Calculated properties

CH2CNC adsorbed on Ru(0001) with a precoverage of 3.9 CN nm⁻², supercell area of 1.02 nm² by RPBE//rev-vdW-DF2 (remark: the same calculation in rev-vdW-DF2 missed its lab check on clean surfaces; the layer rearranges into a higher form than its reference, and a lower one may exist) → formation energy taking CH4(g), NH3(g) and H2(g) as reference states 5.87 eV, adsorption energy relative to that on the clean surface (positive = destabilized) 0.69 eV
CH adsorbed on Mo(110) precovered with 6.2 O per nm², 1.12 nm² cell by optB88-vdW//rev-vdW-DF2 (remark: the same calculation in rev-vdW-DF2 missed its lab check on clean surfaces) → E_f (vs. CH4(g), H2(g)) 0.60 eV, adsorption energy relative to that on the clean surface (positive = destabilized) 0.40 eV